Formula  Symmetry  Case  Functional  Remark  Result
gas-phase reaction CH3CH2OH → C2H4 + H2O  -  -  ωB97M(2)//PBE0-D3(BJ)  the same calculation in ωB97M-V missed its lab check on main-group barriers  activation enthalpy at 298 K (one step) 272.6 kJ mol⁻¹
hydroxylated monoclinic ZrO2(-111), with 4.5 bridging OH per nm²  -  reaction O-Zr(NEtMe)3* + H2O → O-Zr(NEtMe)2(OH)* + HNEtMe (co-reactant's ligand exchange; following O-H* + Zr(NEtMe)4 → O-Zr(NEtMe)3* + HNEtMe; the grafted Zr is bonded to two O of the surface), 1.33 nm² cell  RPBE//r2SCAN+rVV10  not checked against measurements  adsorption energy before reaction, E(adsorbed) − E(separated) -0.43 eV; energy of reaction between isolated reactants and isolated products -1.24 eV; reaction energy at the most stable site found, from separated reactants to separated products -1.89 eV; reaction energy ΔE, separated reactants → adsorbed products (before desorption) -0.46 eV; desorption energy E_des (gaseous product) -0.78 eV
molecule of O2 occupying an interstice of a low-density amorphous InGaZnO4 network (mass density 5.53 g/cm³)  -  at a site beside a void where it rests at charge 0 as a triplet O2 molecule, with O bonded to no metal, and O bonded to no metal, Fermi level at the conduction band minimum, against O2 gas  r2SCAN  a learned potential made the glass; not checked against measurements, and a related check on crystals missed; without dispersion; one site in one model; includes a lasting rearrangement of the glass  formation energy at charge -1 -0.03 eV
bare W(110)  -  N atom (bonded to 3 C, and to W of the surface; one of 2 alike) of intact adsorbed 1,3-dimethylimidazol-2-ylidene, coverage 0.88 per nm²  r2SCAN ΔSCF on r2SCAN+rVV10 geometries  its lab check passed, but had no case like this  binding energy Eb of the nitrogen 1s level with respect to the Fermi energy after calibration to one experimental line 400.17 eV
CH3CHCH2* on Si-terminated PtSi(011) (setting with b < a < c)  -  -  RPBE//rev-vdW-DF2  the same calculation in rev-vdW-DF2 missed its lab check on binding energies  Gibbs free energy change on adsorption (harmonic) at 200 °C and 10 Pa 0.27 eV; Gibbs free energy change on adsorption (harmonic) at 300 °C and 10 Pa 0.55 eV; Gibbs free energy change on adsorption (harmonic) at 400 °C and 10 Pa 0.82 eV
the gas-phase dissociation CuFCl → CuF + Cl  -  -  B2GP-PLYP-D3(BJ)//ωB97X-D3(BJ)  not checked against measurements  energy required to break the bond at T = 0 K 2.36 eV
monoclinic HfO2  P21/c  interstitial Au, charge +2, spin 1/2, about Ci symmetry, nucleus: Hf with 7 O at 2.02 to 2.26 Å and 1 Au at 2.61 Å, 2.61 Å from the atom with the most spin, mean of 2 alike  HSE06  hardly checked against measurements for such a metal; this charge is never the stable one; the isotropic part lacks core polarization  isotropic hyperfine coupling constant of ¹⁷⁷Hf -8.93 MHz; ¹⁷⁷Hf dipolar HFC A_dip (A∥ = A_iso + 2A_dip) -0.59 MHz
gaseous nitrogen (N2)  -  N atom (bonded to N; one of 2 alike), isolated molecule  HSE06 ΔSCF on r2SCAN+rVV10 geometries  -  EB(N 1s) (E_vac = 0, calibrated to one experimental line) 409.95 eV; ΔEB(N 1s) relative to N bound to 3 H in NH3(g) 4.43 eV
interstitial F at the Σ9 (221)[1-10] symmetric tilt grain boundary in CsCl-type RuAl  -  one solute atom per 0.80 nm²  r2SCAN  not checked against measurements  change in Griffith work of interfacial separation per solute atom (Rice-Wang, negative if embrittling), solute at the energetically preferred site on either fracture surface -2.43 eV; change in work of separation per unit area (solute at its most stable site on either fracture surface) -0.49 J/m^2; energy to transfer the solute from an interstitial site in bulk RuAl to its most stable site on either fracture surface -5.11 eV
second transition state for cleavage of the Ge–Si bond in the SiGe cluster model Ge(SiH3)2F-SiH3 by OH⁻ in water  -  3 further explicit waters, etchant at 1 mol/L, associative path; at this point: Ge-Si breaks  ωB97M-V/SMD//B3LYP-D4  -  Wiberg bond index of the Ge–Si bond to the leaving group 0.29; partial charge on the central Ge from IAO population analysis 0.82 e; partial charge on the leaving silicon from intrinsic atomic orbital analysis -0.17 e
aqueous cleavage of the Si-Si bond of SiH(OH)-SiH2 in the ring SiH(OH)(SiH2)4 (a cluster model of amorphous silicon) by OH⁻  -  3 further explicit waters, etchant at 1 mol/L, direct path with no adduct  ωB97M-V/C-PCM//B3LYP-D4  this method missed its lab check  ΔG of the reactant complex vs. separated reactants (25 °C) -16.9 kJ mol⁻¹; ΔG(TS1) vs. separated reactants (Si-O forms, Si-Si breaks, H transfer, 25 °C) 59.0 kJ mol⁻¹; Gibbs free energy of the intermediate (bond cleaved, new group on the central atom) relative to the separated reactants at 25 °C -37.9 kJ mol⁻¹; ΔG(separated reactants → TS2) at 25 °C (H transfer) -25.3 kJ mol⁻¹; relative free energy of the product complex (PC) at 25 °C, with the sum of the isolated reactants set to zero -111.1 kJ mol⁻¹
zinc-blende GaAs  -  phosphorus-for-gallium substitution, charge +1, spin 1/2, about C3v symmetry, nucleus: As with 4 Ga at 2.45 to 2.47 Å, 4.0 Å from the atom with the most spin, mean of 3 alike  r2SCAN on HSE06 geometries  rough, as it's sensitive to the k-mesh; the isotropic part lacks core polarization; in a test radical the isotropic part was over 25% off the all-electron value  ⁷⁵As isotropic hfcc 12.6 MHz; axial hyperfine interaction parameter b for ⁷⁵As (where A∥ = a + 2b) 2.58 MHz